DFT results

At the RPBE//rev-vdW-DF2 level, SiCl4 on Si-precovered (13.7 nm⁻²), Si-terminated NbSi2(10-12) (1.53 nm² cell) (remark: the same calculation in rev-vdW-DF2 missed its lab check on clean surfaces; the layer has a lower arrangement that the search missed) shows an adsorption energy (negative if bound) of 0.26 eV and a change in adsorption energy from the clean surface (positive if weaker) of 0.04 eV.
At the RPBE level, grain boundary diffusion of Cu along the Σ7 (321)[-111] symmetric tilt boundary in fcc Ir (remark: the same calculation in r2SCAN missed its lab check) shows an activation energy including any defect formation (along [-111]) of 2.41 eV, an activation energy including any defect formation (along [1-45]) of 2.47 eV, an activation energy in the easiest direction minus the bulk's of -1.40 eV and an activation energy in the easiest direction minus the bulk's, plus the segregation energy of -1.55 eV.
According to r2SCAN+rVV10, the reaction (O)2AlMe* + H2O → (O)2Al(OH)* + CH4 (co-reactant's ligand exchange; following O-H* + AlMe3 → O-AlMe2* + CH4 and then O-H* + O-AlMe2* → (O)2AlMe* + CH4; the grafted Al is bonded to two O and one OH of the surface) on (0001)-oriented α-Al2O3 with a hydroxylated surface, 15.3 bridge-bonded OH per nm² (1.37 nm² cell) has a H-C distance at the transition state (a bond that the reaction forms) of 1.42 Å, a Al-O distance at the transition state (a bond that the reaction forms) of 2.00 Å, a O-H distance at the transition state (a bond that the reaction breaks) of 1.19 Å, a Al-C distance at the transition state (a bond that the reaction breaks) of 2.30 Å and a lower bound on the transition state's imaginary frequency of 979 cm-1.
According to r2SCAN + one-dimensional multiphonon theory with HSE06 coupling, Co substituting for Ti in antiferrodistortive SrTiO3 (net spin 2 μB at charge +1 and 1 μB at charge 0) (remark: the same atoms are lower as another defect; the spin is unsure; depends on the cell's size; may include a distortion of the host itself; such values missed their lab check badly, and real capture can be far faster) has a direct multiphonon capture cross-section at 300 K (hole capture at charge 0) of 1.5e-16 cm².
According to r²SCAN, the 14 O atoms (those within 4 Å of the defect) at an O vacancy holding one H (charge +1; as H on metal; the missing O was bonded to 2 Ga and 1 Zn; nearest metals Ga at 1.7 Å, Zn at 1.8 Å, Ga at 3.0 Å, Zn at 3.3 Å and Ga at 3.5 Å) in gallium zinc oxide (amorphous, 2 Ga per 1 Zn) (remark: not checked against measurements; a learned potential made the glass; without the cell's charged background, about 0.2 eV higher per unit of positive charge) has a mean initial-state O 1s binding-energy shift (relative to the same atoms without the defect) of -0.04 eV.
At the r²SCAN level, Be on Si's site at the 30° Shockley partial in Si in Fd-3m (Burgers vector 1/6⟨112⟩, line along ⟨110⟩, glide plane (111), core structure: glide set, with its core atoms paired along the line, one defect per 15.4 Å of line) (remark: this method missed its lab check) shows a binding energy to the dislocation (positive if they attract, Fermi level 0.14 eV above the valence band) of 0.70 eV and a binding energy to the dislocation (positive if they attract, Fermi level 0.73 eV above the valence band) of 0.20 eV.
According to LDA, Zn/Si co-substituted wurtzite AlN with cation-site fractions of 16.7% Zn and 16.7% Si ((0001) film at -1% biaxial strain, one quasi-random Al32Zn8Si8N48 cell, uniform polarization reversal through the layered hexagonal structure) (remark: the same calculation in r2SCAN+rVV10 missed its lab check; real films switch at far lower fields) has an intrinsic coercive field from the path's steepest slope (forward) of 45.3 MV/cm and an intrinsic coercive field from the path's steepest slope (backward) of 46.3 MV/cm.
At the GGA-PBEsol level, Ru-for-Si substitution at the (103)[010] symmetric tilt grain boundary in MoSi2 with the C11b structure (one solute atom per 0.99 nm²) (remark: not checked against measurements) shows a Rice-Wang change in the work of separation per solute atom (negative if embrittling) (solute at its most stable site on either fracture surface) of -0.25 eV.
According to HSE, Ce substituting for Pb in tetragonal PbTiO3 in P4mm, No. 99 (remark: a further charge may be stable; not checked against measurements) has a highest stable charge of 2 e and a lowest stable charge of 0.00 e.
According to r2SCAN+rVV10//rev-vdW-DF2, TiCl adsorbed on Al-terminated Al3Ti(110) precovered with 5.7 Al(CH3) per nm² (1.4 nm² cell) (remark: the same calculation in rev-vdW-DF2 missed its lab check on clean surfaces; the layer has a lower arrangement that the search missed; the search may have missed a lower arrangement of the layer) has a formation energy (against Ti(s), HCl(g) and H2(g)) of -2.18 eV and a change in adsorption energy from the clean surface (positive if weaker) of -0.26 eV.
According to GGA-PBEsol, antisite disorder in Co2Si in Pnma (long-range order parameter 0.91, where 1 is ordered and 0 random, begun with parallel moments) has a root-mean-square displacement of the atoms from their lattice sites of 0.08 Å and a largest principal strain against the perfect crystal at equal volume (in any cell, uncertain by up to 2 points) of 0.9 %.
At the r²SCAN level, •Si≡(Ge,O,Si) dangling bond near the interface of the HfO2/SiO2/Si0.75Ge0.25(001) stack with the Si0.75Ge0.25 strained to Si (0.6 Å into the Si0.75Ge0.25 from interface 1, the upper (001) face of Si0.75Ge0.25 against SiO2, total charge -1, reaction: Si-H + H in a bond of the channel → bare Si + H2) (remark: one path at one site in one model; the bonds that change differ from those named; only one step of a longer route, starting from an intermediate; the same calculation in HSE06 missed its lab check) shows an energy of the initial state relative to the neutral dangling bond alone, H2 in the gas and an electron at the conduction edge of Si0.75Ge0.25 of -0.36 eV and an energy of the transition state relative to the neutral dangling bond alone, H2 in the gas and an electron at the conduction edge of Si0.75Ge0.25 of 0.76 eV.
According to HISS, a Se vacancy with added N near the interface of amorphous Al2O3 on monolayer WSe2 (1.6 Å into the monolayer WSe2 from interface 1) (remark: one site in one model; one charge is only metastable; includes a wider rearrangement of the stack; the same calculation in HSE06 missed its lab check) has a transition level above valence band of monolayer WSe2 (+1/0) of -0.29 eV.
According to rev-vdW-DF2 on r2SCAN+rVV10 geometries, one Kr atom in a-Ta2O5 (remark: not checked against measurements; a learned potential made the glass) has a solution energy at the lowest site (from the free gas, negative if bound, median over 5 cells) of 0.58 eV.
At the HSE level, Rh substituting for In in zinc blende InP in F-43m, No. 216 (net spin 2 μB at charge 0 and 3 μB at charge -1) (remark: the spin is unsure; such values missed their lab check) shows an emission width at 0 K (electron capture at charge 0) of 0.14 eV and an emission width at 0 K (hole capture at charge -1) of 0.14 eV.
According to DD-PBE0 on HSE06 geometries, Sn substituting for Hf paired with Sr substituting for Hf in monoclinic HfO2 (charge -1, spin 1/2, about C1 symmetry, nucleus: O with 3 Hf at 2.05 to 2.12 Å, 2.71 Å from the atom with the most spin) (remark: this charge is never the stable one) has an isotropic ¹⁷O hyperfine coupling a of -4.63 MHz, an axial ¹⁷O hyperfine coupling b (A∥ = a + 2b) of -3.81 MHz, a quadrupole coupling eQVzz/h of ¹⁷O of -0.68 MHz and a net spin on the atom (in its Voronoi cell) of 0.021 electrons.
At the optB86b-vdW on r2SCAN geometries level, Re migration by the interstitial mechanism in Ti2CN in I41/amd (an ordered alloy) (remark: not checked against measurements) shows a migration barrier (along [100]) of 1.15 eV, a migration barrier (in all three dimensions) of 1.39 eV and a solution energy at the highest saddle (against bulk Re) of 11.07 eV.
At the optB88-vdW//rev-vdW-DF2 level, SiCl2CH3/CoSi2(110) with mixed Co/Si termination (remark: the same calculation in rev-vdW-DF2 missed its lab check) shows a formation energy (against CH4(g), SiH4(g), HCl(g) and H2(g)) of -2.57 eV.
At the HSE06 (partly with r2SCAN force constants) + T-matrix and Boltzmann transport level, Ba substituting for In in rhombohedral ZnInGaO4 in R3m, No. 160 (ordered model, charge -1, no free-carrier scattering, 1e20 defects/cm³, averaged over directions) (remark: the same calculation in r2SCAN missed its lab check on dopants that give free carriers; the defect's scattering is probably a little low; the real, disordered material conducts heat much less well) shows a lattice thermal conductivity at 300 K (free paths limited by boundaries to 20 nm) of 5.24 W/(m K), a lattice thermal conductivity at 300 K (free paths limited by boundaries to 100 nm) of 8.86 W/(m K) and a lattice thermal conductivity at 300 K (free paths limited by boundaries to 1000 nm) of 14.1 W/(m K).
According to PBEsol ΔSCF on r2SCAN geometries, a Zr atom (bonded to 4 O at 1.92 to 2.10 Å, 1 Cl at 2.61 Å and 1 N at 2.87 Å; bonded to the added Cl; 2.8 Å into the monoclinic ZrO2(010) from the electrode's outer plane) at Cl on O's site (2.3 Å into the monoclinic ZrO2(010) from the electrode's outer plane) in a stack of m-phase ZrO2(010) film between TiN(001) contacts (remark: atoms' shifts narrowly missed their lab check; one small model of the interface; the stack has a lower, rebuilt form; includes a wider rearrangement of the stack; the stack's own moments are left out; without the defect, a final state screened by an electron from the metal, up to 1 eV under the poorly screened one; a final state screened by an electron from the metal, up to 1 eV under the poorly screened one) has a core-level Zr 3d binding-energy shift (relative to the same atom without the defect) of 0.38 eV, an initial-state part of the Zr 3d shift (relative to the same atom without the defect) of 0.65 eV and a final-state (screening) part of the Zr 3d shift (relative to the same atom without the defect) of -0.27 eV.
According to LAK on r2SCAN geometries, an O atom (neighbours Ga at 1.83 Å (which has 4 O), Zn at 1.94 Å (4 O), In at 2.11 Å (5 O); 3.02 Å from the defect) at an O vacancy (charge +2; the missing O was bonded to 1 In, 2 Ga and 1 Zn; nearest metals Ga at 2.1 Å, Ga at 2.3 Å, In at 2.7 Å, Ga at 3.0 Å and Zn at 3.0 Å) in non-crystalline In–Ga–Zn oxide with [In]:[Ga]:[Zn] = 2:1:1 (remark: such values missed their lab check; a learned potential made the glass; includes a lasting rearrangement of the glass; the sign means little, as η is near 1) has a quadrupole coupling C_Q of ¹⁷O of 3.69 MHz and a field-gradient asymmetry η of 0.96.
At the HSE06-D3//r2SCAN+rVV10 level, SiMe3(NMe2) adsorbed on GaN(10-10), with one NH2 on each top Ga and one H on each top N (coverage 1.01 per nm², intact) (remark: not checked against measurements) shows an adsorption energy (negative if bound) of -0.65 eV.
At the r2SCAN+rVV10 level, the band of the torsion of OH bonded to Zr (one mode per cell) at the reacting site after the step Zr-O-H* + HfCl4 → Zr-O-HfCl3* + HCl (earlier: ZrCl4 binds at O-H and loses Cl as HCl, then H2O replaces the grafted group's Cl with OH, releasing HCl (three times)) on OH-terminated α-cristobalite SiO2(101) with 4.9 single Si-OH groups per nm² (1.6 nm² cell) (remark: not checked against measurements; the product may have lower forms; less sure, as it couples to atoms that were held) shows an infrared intensity (per cell, field normal to the surface) of 7.7 km/mol.
According to r2SCAN+rVV10, a shorted capacitor of polar (Pca21) Hf0.5Zr0.5O2 (001) between Ti-ended TiN(111) electrodes (8 cation planes thick, ordered alloy, rock-salt TiN strained to fit the film, single domain, polarization counted from cubic fluorite, with Ge in place of all the outermost cations at its top interface, polarized toward the top interface) (remark: not checked against measurements; an interface reacted) has an out-of-plane zero-field polarization of the structure in the film's middle (counted from cubic fluorite) of 60.6 μC/cm², an electric displacement field in the film's middle of 62.4 μC/cm² and an out-of-plane strain in the film's middle (relative to the bulk at the same in-plane lattice) of -0.4 %.